DFT results

Task: estimate the DFT-r2SCAN result for Mg at the fcc Cu Σ5 (210)[001] symmetric tilt GB (one solute atom per 0.86 nm²) (remark: not checked against measurements).
Answer: segregation energy to the free surface, referenced to a substitutional solute in bulk Cu, most favourable site on either fracture surface (negative favours segregation) -0.95 eV

Task: estimate the DFT-r2SCAN result for the (N<sub>O</sub>–Sn<sub>In</sub>) defect complex in InGaZnO<sub>4</sub> (indium gallium zinc oxide) in P2/m (Ga and Zn ordered in rows, charge 0, on the O site with 1 Ga at 1.94 Å and 3 In at 2.21 to 2.23 Å and the In site with 6 O at 2.17 to 2.23 Å, atom: Ga with 4 O at 1.90 to 2.25 Å and 1 N at 1.92 Å, 1.9 Å from the defect).
Answer: Ga Bader charge q (ground state) 1.86 e and defect-induced change in the Bader charge on gallium -0.07 e

Q: What does DFT-r2SCAN give for the bcc Mo(110)/TaN(111)/bcc Mo(110) junction with 7 atomic layers of N-terminated rock-salt TaN (listed from the bottom up, matched at 6:5:6 surface cells, strained by up to 0.9%, each crystal's close-packed rows turned from the last one's by 19° then 19°) (remark: this method missed its lab check; an idealized interface)?
A: The W<sub>a</sub> of the upper Mo/TaN interface is 2.60 J/m².

Task: estimate the BEEF-vdW on rescaled rev-vdW-DF2 geometries result for O in place of one Si atom in the top plane of the Si-terminated hexagonal MoSi2(10-11) surface (O relaxes off the site) (remark: the same calculation in rev-vdW-DF2 missed its lab check on pure metals; metastable, as the impurity lies lower away from the site).
Answer: energy to replace one silicon atom with oxygen, using gaseous H<sub>2</sub>O minus H<sub>2</sub> as the source and solid silicon as the sink 0.34 eV and solute segregation energy (zero at the corresponding site 4.5 Å deep, negative where this site is more stable) -2.87 eV

Q: What does transition-state theory on ωB97M-V//r2SCAN+rVV10 give for tetrakis(dimethylamido)hafnium adsorbed on a full inhibitor layer of dichlorodimethylsilane (bound by SiMe2Cl2 + H* → SiC2H6Cl* + HCl; 2.8 per nm²) on amorphous SiO2 with 4.1 OH per nm² (1.45 nm² cell, gas at 10 Pa) (remark: not checked against measurements; one patch of a glass that a learned potential made; the slab has a lower form; with estimated vibrations)?
A: The base-10 logarithm of the equilibrium fractional coverage of the intact adsorbate at 250 °C, without reactions is -8.8.

Q: What does r2SCAN+rVV10//rev-vdW-DF2 give for CH<sub>2</sub>CO adsorbed on the Co (0001) facet (remark: the same calculation in rev-vdW-DF2 missed its lab check on binding energies)?
A: The ΔG<sub>ads</sub> (harmonic approximation, 200 °C, 10 Pa) is -0.16 eV, the ΔG<sub>ads</sub> (harmonic approximation, 300 °C, 10 Pa) is 0.11 eV and the ΔG<sub>ads</sub> (harmonic approximation, 400 °C, 10 Pa) is 0.37 eV.

Task: estimate the r2SCAN+rVV10 result for the 180° ferroelectric domain wall parallel to (010) in the polar orthorhombic (Pca2_1) phase of ZrO<sub>2</sub> (with the tetragonal pattern kept and the polar layers shifted by half a cell, at -3% biaxial strain across the polar axis) (remark: not checked against measurements).
Answer: domain wall formation energy per unit area 335 mJ/m², barrier for rigid one-step wall motion, O staying in its cation tetrahedron 16.2 mJ/m², critical field for rigid domain-wall motion at 0 K with oxygen remaining in its cation tetrahedron 1.0 MV/cm, ΔP across the wall (O staying in its cation tetrahedron) 128.5 μC/cm2 and dilation across the domain wall 10 pm

Q: What does rev-vdW-DF2 give for RuOF<sub>3</sub> adsorbed on the Ru (0001) facet?
A: The shortest Ru_ads–Ru_surf distance is 2.46 Å, the d<sub>min</sub>(F–Ru), adsorbate F to surface Ru is 2.14 Å, the d<sub>min</sub>(O–Ru), adsorbate O to surface Ru is 1.92 Å, the maximum Ru-F bond length within the adsorbate is 2.03 Å and the ruthenium–oxygen bond length in the adsorbate is 1.84 Å.

Task: estimate the DFT-HSE06 result for the Mn<sub>Si</sub> defect in Si (elemental silicon) (charge -1, spin 2, about Cs symmetry, nucleus: Mn with 4 Si at 2.43 to 2.47 Å, part of the defect and with the most spin) (remark: not checked against measurements; may be spin-contaminated).
Answer: manganese-55 quadrupolar coupling constant 69.4 MHz and η<sub>EFG</sub> 0.06

Q: What does scalar-relativistic PBE0 give for a neutral Na atom interacting with a neutral Os atom in vacuum (lowest electronic state found, head-on collision, by centre-of-mass energy) (remark: not checked against measurements; lacks spin-orbit coupling, which matters here)?
A: The minimum approach distance at an energy of 1 eV is 1.967 Å, the minimum approach distance at an energy of 3 eV is 1.802 Å, the minimum approach distance at an energy of 10 eV is 1.531 Å, the minimum approach distance at an energy of 30 eV is 1.266 Å and the minimum approach distance at an energy of 100 eV is 0.993 Å.

Task: estimate the DFT-r2SCAN result for a free-standing (100) nanofilm (thickness 3.94 nm) of Mo (molybdenum) in Im-3m (25 atomic layers) (remark: this method missed its lab check on elements' work functions).
Answer: work function Φ 3.74 eV

Q: What does r2SCAN-D4/SMD//B3LYP-D4 with 12 explicit outer waters give for the aqueous equilibrium [Ce(C3H2O4)(H2O)8]⁺ ⇌ [Ce(C3H2O4)(OH)(H2O)6] + H2O + H⁺ (ligand, in any protonation state: malonate) (remark: the same calculation in ωB97M-V/SMD missed its lab check; the method's mean absolute error on like measurements is 2.6 log units; Ce's f orbital was held fixed, which can move it by several kJ/mol)?
A: The dissociation constant (pKa, 25 °C) is 2.1.